Computed values

S-ended Ti₂SC(0001) (211 MAX structure) covered by W(110) by r2SCAN+rVV10 → interface separation energy 3.13 J/m², work of adhesion (capped at twice the metal surface energy) 3.13 J/m², wetting angle 102 deg, interfacial separation 1.85 Å
hexagonal ZnO(0001)A/orthorhombic Ag₂GeS₃(010) by r2SCAN+rVV10 → work of separation per unit area 1.30 J/m², shortest nearest-neighbour distance across the interface 1.75 Å, interface dipole Δ -0.498 eV
hexagonal LiPd(101̄1)/hexagonal Mg(0001) by r2SCAN+rVV10 → work of separation per unit area 2.07 J/m², shortest nearest-neighbour distance across the interface 2.61 Å, contact potential difference -0.0946 eV
TaN(101̄1) (ε-TaN structure) covered by Re(0001) by r2SCAN+rVV10 → interface separation energy 3.79 J/m², work of adhesion (capped at twice the metal surface energy) 3.79 J/m², wetting angle 79.5 deg, interfacial separation 1.53 Å
cubic BeSe(110)/monoclinic GdTaO₄(001) by r2SCAN+rVV10 → work of separation per unit area 1.15 J/m², shortest nearest-neighbour distance across the interface 1.50 Å, interface dipole Δ 0.455 eV
tetragonal AlInP₂(001) [zincblende (100)]/tetragonal BaMoO₄(001) by r2SCAN+rVV10 → work of separation per unit area 0.801 J/m², shortest nearest-neighbour distance across the interface 2.37 Å, interface dipole Δ 1.11 eV
rhombohedral RbYS₂(101̄1)/cubic Si(100) by r2SCAN+rVV10 → work of separation per unit area 0.991 J/m², shortest nearest-neighbour distance across the interface 2.21 Å, interface dipole Δ -2.32 eV
Pnma YScO3(100) on I-42d CuGaS2(110) by r2SCAN+rVV10 → work of separation per unit area 1.19 J/m², shortest nearest-neighbour distance across the interface 1.88 Å, interface dipole Δ -1.23 eV
tetragonal NbTe₄(100)/hexagonal MoS₂(0001), lattice match 2 by r2SCAN+rVV10 (remark: this method failed a lab check: work of separation) → work of separation per unit area 0.264 J/m²
hexagonal BN(0001)/cubic CdTe(111)B, lattice match 3 by r2SCAN+rVV10 → work of separation per unit area 0.332 J/m², shortest nearest-neighbour distance across the interface 2.57 Å, interface dipole Δ -0.728 eV
cubic Al(111)/hexagonal ScB₂(0001) by r2SCAN+rVV10 → work of separation per unit area 3.63 J/m², shortest nearest-neighbour distance across the interface 2.12 Å, contact potential difference -1.63 eV
double-layer ReSeS by r2SCAN+rVV10 (remark: this method failed a lab check: work of separation) → separation energy per unit area 0.316 J/m²
cubic SrO(100)/cubic Si(100) by r2SCAN+rVV10 → work of separation per unit area 0.874 J/m², shortest nearest-neighbour distance across the interface 1.67 Å, interface dipole Δ -3.04 eV
monoclinic MgGeO₃(110)/cubic SrO(100) by r2SCAN+rVV10 → work of separation per unit area 0.707 J/m², shortest nearest-neighbour distance across the interface 2.03 Å, interface dipole Δ 1.76 eV
tetragonal Pt₃Ge(101)/hexagonal Zr₃Al₃C₅(0001) by r2SCAN+rVV10 → work of separation per unit area 3.75 J/m², shortest nearest-neighbour distance across the interface 2.34 Å, contact potential difference 2.39 eV
I41/amd BaCu2O2(001) on P-4m2 InGaAs2(100) [zincblende (110)], fit 2 by r2SCAN+rVV10 → work of separation per unit area 0.937 J/m², shortest nearest-neighbour distance across the interface 2.07 Å, interface dipole Δ -2.51 eV
cubic Ir(111)/hexagonal Li₃P(0001) by r2SCAN+rVV10 (remark: this method failed a lab check: work of separation) → work of separation per unit area 2.09 J/m²
cubic SrSe(100)/rhombohedral AlF₃(011̄2) by r2SCAN+rVV10 → work of separation per unit area 0.398 J/m², shortest nearest-neighbour distance across the interface 2.46 Å, interface dipole Δ -1.64 eV
tetragonal TeO₂(100)/rhombohedral Ga₂O₃(101̄1), lattice match 3 by r2SCAN+rVV10 → work of separation per unit area 0.848 J/m², shortest nearest-neighbour distance across the interface 1.82 Å, interface dipole Δ -0.892 eV
tetragonal Hf₃Te₂(001)/orthorhombic CuTe(001) by r2SCAN+rVV10 → work of separation per unit area 0.309 J/m², shortest nearest-neighbour distance across the interface 3.73 Å, contact potential difference -0.558 eV
P42/mnm MoO2(101) on F-43m ZnSe(110) by r2SCAN+rVV10 (remark: this method failed a lab check: work of separation) → work of separation per unit area 0.580 J/m²
hexagonal NbGe₂(101̄0)/W(110) (Im3̄m) by r2SCAN+rVV10 → work of separation per unit area 4.14 J/m², shortest nearest-neighbour distance across the interface 2.48 Å, contact potential difference -1.16 eV
Fm-3m Na2Se(111) on Fm-3m SrCl2(111) by r2SCAN+rVV10 → work of separation per unit area 0.472 J/m², shortest nearest-neighbour distance across the interface 3.23 Å, interface dipole Δ -0.982 eV
trigonal MgI₂(0001)/trigonal CaMg₂As₂(0001) by r2SCAN+rVV10 → work of separation per unit area 0.269 J/m², shortest nearest-neighbour distance across the interface 3.15 Å, interface dipole Δ -0.784 eV